VASP (PBEsol) gives 4H-SiC, doped with 10^20.5 cm⁻³ Al, grown at 2200 °C with anion share 1 a log10 of the hole concentration in cm⁻³ of 20.50, an acceptor ionization energy EA of 0.160 eV, a log₁₀ of the concentration of compensating charges in cm⁻³ of 17.08 and a solute supersaturation Δμ of -0.202 eV.

Our DFT code (r²SCAN) predicts that SnS doped to 10^19 cm⁻³ with thallium and grown at 500 °C with the anion chemical potential a fraction 1 of the way from the anion-poor to the anion-rich limit has a log10 of the hole concentration in cm⁻³ of 20.05, an acceptor ionization energy EA of 0.00336 eV, a log₁₀ of the concentration of compensating charges in cm⁻³ of 14.06, a log₁₀ of the solubility C_sol in cm⁻³ of 20.36 and a solute supersaturation Δμ of -0.296 eV.